When conversion of the ring species cyclo[CH2CH2CH2CHCH]* to cyclo[CH2CH2CHCHCH]* with release of H* onto Ir(111) is calculated with RPBE//rev-vdW-DF2 (remark: not checked against measurements), the reaction energy for separately adsorbed reactants and products is -0.11 eV.
When an In atom (neighbours O at 2.08, 2.12, 2.24, 2.26, 2.27 and 2.35 Å; nearest metal In at 2.89 Å; 5.55 Å from the defect) at an O vacancy holding one H (charge 0; as H on metal; the missing O was bonded to 2 In and 1 Zn; nearest metals In at 1.8 Å, Zn at 2.0 Å, In at 2.2 Å, In at 3.5 Å and Ga at 3.5 Å) in amorphous In-Ga-Zn oxide (In:Ga:Zn = 4:2:3) is calculated with HSE06 on r²SCAN geometries (remark: not checked against measurements; a learned potential made the glass; it may ionize in a larger cell; this method's Ga and In couplings were 30 to 70% too small in two measured radicals; the isotropic part lacks core polarization; this form is never the stable one in HSE06), the A_iso(¹¹⁵In) is 51.3 MHz, the A_min(¹¹⁵In) (hyperfine principal value of smallest magnitude) is 48.8 MHz, the ¹¹⁵In hyperfine coupling tensor principal component (intermediate in magnitude) is 49.2 MHz and the ¹¹⁵In hyperfine coupling tensor principal component (largest in magnitude) is 55.8 MHz.
When the aqueous cleavage of the In-O bond of In(OH)2(H2O)-OIn(OH)2(H2O) (a cluster model of In2O3) by water (3 further explicit waters, in pure water, hydrolysis) is calculated with ωB97M-V/SMD//B3LYP-D4 (remark: this method missed its lab check; includes the metal's uptake of water; the metal may hold too few waters; forms with a further bridge, which can be much lower, were left out), the reactant-complex free energy at 25 °C, referenced to the free reactants is -43.1 kJ/mol, the ΔG(separated reactants → TS) at 25 °C for In–O rupture is -1.4 kJ/mol and the Gibbs free energy of the product complex relative to the separated reactants at 25 °C is -2.5 kJ/mol.
When a ferroelectric Pca2_1 Hf0.5Zr0.5O2(001) film sandwiched between O-terminated RuO2(100) electrodes under short-circuit conditions (8 cation planes thick, ordered alloy, rutile RuO2 strained to fit the film, abrupt single-domain model, polarization counted from cubic fluorite, polarized from bottom to top, with one O vacancy in the outermost layer at the top interface, one per 79 Å², neutral cell) is calculated with RPBE on r²SCAN+rVV10 geometries (remark: not checked against measurements; an energy is sensitive to spin; the film became distorted at an interface), the ΔE_vac (ref. O2, 0 K, uncorrected) is 2.13 eV.